amorphous SiO2 with 4.1 OH per nm², bis(ethylcyclopentadienyl)ruthenium adsorbed on a full inhibitor layer of tris(dimethylamino)(methyl)silane (bound by SiMe(NMe2)3 + H* → SiC5H15N2* + C2H7N; 1.4 per nm²), less one molecule per cell,, 1.45 nm² cell by transition-state theory on rev-vdW-DF2//r2SCAN+rVV10 (remark: not checked against measurements; one patch of a glass that a learned potential made; the slab has a lower form; with estimated vibrations) => Arrhenius activation energy of molecular desorption (250 °C) 0.95 eV, log10 of the rate constant of molecular desorption in s⁻¹ (150 °C) 6.9, log10 of the rate constant of molecular desorption in s⁻¹ (250 °C) 9.1, log10 of the rate constant of molecular desorption in s⁻¹ (350 °C) 10.5